Relaxed structures from a DFT study of one impact of a neutral 25 eV He atom on Si(100)-(2×1), with one Cl on each dimer atom; incident along the normal, on a line that passes 1.91 Å from Si 1.2 Å below the top and 0.14 Å from Si 2.5 Å below the top

They can include metastable forms, forms that only their symmetry keeps from distorting, and reference structures, such as a clean host or a free molecule. Many lattices were held, and may come from another functional. Learned potentials proposed many of the starting structures, and made any amorphous part.

A slab after an impact (16 Cl, 32 H and 144 Si atoms), relaxed in r2SCAN with the first 64 atoms held:
192
Lattice="10.8715 10.8715 0 -10.8715 10.8715 0 0 0 27.6" pbc="T T F"
H 0.805 0.805 2.004
H 1.913 1.913 2.004
H -1.914 3.522 2
H 3.523 3.523 2.004
H -0.804 4.632 2
H 4.63 4.63 2.004
H -4.63 6.241 2.004
H 0.804 6.24 2
H 6.241 6.241 2.004
H -3.523 7.348 2.004
H 1.914 7.35 2
H 7.348 7.348 2.004
H -7.35 8.958 2
H -1.913 8.959 2.004
H 3.522 8.958 2
H 8.959 8.959 2.004
H -6.24 10.068 2
H -0.805 10.066 2.004
H 4.632 10.068 2
H 10.066 10.066 2.004
H -4.632 11.675 2
H 0.805 11.677 2.004
H 6.24 11.675 2
H -3.522 12.786 2
H 1.913 12.784 2.004
H 7.35 12.786 2
H -1.914 14.393 2
H 3.523 14.395 2.004
H -0.804 15.503 2
H 4.63 15.502 2.004
H 0.804 17.111 2
H 1.914 18.221 2
Si 0 0 2.927
Si -2.718 2.718 2.927
Si 2.718 2.718 2.927
Si -5.436 5.436 2.927
Si 0 5.436 2.927
Si 5.436 5.436 2.927
Si -8.154 8.154 2.927
Si -2.718 8.154 2.927
Si 2.718 8.154 2.927
Si 8.154 8.154 2.927
Si -5.436 10.872 2.927
Si 0 10.872 2.927
Si 5.436 10.872 2.927
Si -2.718 13.589 2.927
Si 2.718 13.589 2.927
Si 0 16.307 2.927
Si -1.359 1.359 4.286
Si -4.077 4.077 4.286
Si 1.359 4.077 4.286
Si -6.795 6.795 4.286
Si -1.359 6.795 4.286
Si 4.077 6.795 4.286
Si -9.513 9.513 4.286
Si -4.077 9.513 4.286
Si 1.359 9.513 4.286
Si 6.795 9.513 4.286
Si -6.795 12.231 4.286
Si -1.359 12.231 4.286
Si 4.077 12.231 4.286
Si -4.077 14.948 4.286
Si 1.359 14.948 4.286
Si -1.359 17.666 4.286
Si -2.718 5.435 5.628
Si 2.697 5.445 5.635
Si 0.003 8.156 5.635
Si -8.154 10.871 5.629
Si -2.71 10.851 5.636
Si 2.718 10.871 5.631
Si 8.143 10.892 5.634
Si -5.442 13.582 5.609
Si 5.433 13.587 5.634
Si -2.718 16.308 5.618
Si 2.739 16.296 5.634
Si 0.006 19.031 5.609
Si 0.001 2.715 5.658
Si 5.442 8.146 5.675
Si -5.438 8.155 5.658
Si -0.005 13.594 5.673
Si 9.548 9.549 6.939
Si -4.113 12.198 6.944
Si -6.832 14.909 6.94
Si 1.395 17.7 6.94
Si -1.374 4.09 7
Si -4.063 6.779 7
Si 1.35 6.812 7.007
Si -6.811 9.532 7.004
Si -1.342 9.503 7.007
Si 4.065 9.523 6.995
Si -9.495 12.212 7.004
Si 1.37 12.218 6.995
Si 6.776 12.238 7.006
Si 4.084 14.928 7.007
Si -1.409 14.999 7.036
Si -4.025 17.611 7.044
Si -2.801 13.555 8.293
Si -5.48 16.219 8.289
Si 0.038 16.391 8.287
Si -2.632 19.066 8.287
Si -0.026 5.464 8.356
Si -2.689 8.127 8.357
Si -8.177 8.182 8.353
Si 2.711 8.176 8.368
Si -10.843 10.846 8.353
Si -5.466 10.896 8.356
Si 0.02 10.866 8.368
Si 5.412 10.877 8.367
Si -8.13 13.556 8.355
Si 2.723 13.565 8.368
Si 8.124 13.613 8.356
Si 5.459 16.277 8.356
Si -2.727 16.314 9.188
Si 1.36 4.075 9.625
Si 4.101 6.762 9.629
Si -4.078 9.514 9.627
Si 6.827 9.487 9.629
Si 9.513 12.227 9.626
Si -1.393 12.256 9.63
Si 1.333 14.981 9.629
Si 4.074 17.665 9.627
Si -4.253 14.773 9.742
Si -1.183 17.842 9.731
Si -1.356 6.796 9.8
Si -9.506 9.518 9.804
Si 1.361 9.517 9.79
Si -6.803 12.221 9.807
Si 4.072 12.226 9.791
Si 6.789 14.943 9.798
Si 0 2.716 10.945
Si -5.436 8.152 10.945
Si 2.723 5.426 10.954
Si 5.57 8.018 10.953
Si -2.726 10.877 10.955
Si 8.161 10.864 10.953
Si -0.135 13.725 10.953
Si 2.711 16.313 10.954
Si -2.72 5.433 11.182
Si 0.008 8.161 11.191
Si -8.155 10.869 11.195
Si 2.717 10.871 11.177
Si 5.427 13.58 11.192
Si -5.499 13.523 11.295
Si 0.063 19.087 11.286
Si 1.285 1.425 12.431
Si -1.298 4.011 12.425
Si 1.434 6.725 12.432
Si -4.14 6.856 12.426
Si -6.726 9.438 12.432
Si 4.199 9.385 12.384
Si -1.427 9.588 12.433
Si 6.86 12.151 12.432
Si 1.233 12.353 12.383
Si 3.998 15.014 12.433
Si 3.989 4.148 12.474
Si 9.437 9.597 12.473
Si -4.003 12.142 12.477
Si 1.446 17.591 12.473
Si -1.423 15.014 12.553
Si -4.012 17.601 12.555
Si 0.49 4.937 13.638
Si -5.93 5.929 13.637
Si 3.246 7.628 13.632
Si -3.215 8.644 13.638
Si 5.954 10.34 13.632
Si -0.523 11.401 13.631
Si 8.648 13.093 13.637
Si 2.187 14.11 13.633
Si -0.507 0.524 13.658
Si 2.188 3.22 13.654
Si 4.956 5.912 13.69
Si -7.626 7.646 13.659
Si 7.674 8.633 13.693
Si -4.932 10.341 13.658
Si -2.239 13.112 13.692
Si 0.479 15.83 13.695
Cl 0.033 10.893 15.549
Cl -0.006 0.04 15.598
Cl 2.667 2.718 15.593
Cl -0.012 5.44 15.572
Cl 5.362 5.411 15.646
Cl -8.102 8.145 15.601
Cl -2.705 8.145 15.572
Cl 2.738 8.182 15.551
Cl -5.432 10.82 15.597
Cl 5.401 10.845 15.552
Cl 2.691 13.555 15.552
Cl 8.14 13.578 15.575
Cl 0.068 16.331 15.65
Cl 5.427 16.29 15.573
Cl 8.171 8.225 15.65
Cl -2.733 13.514 15.65
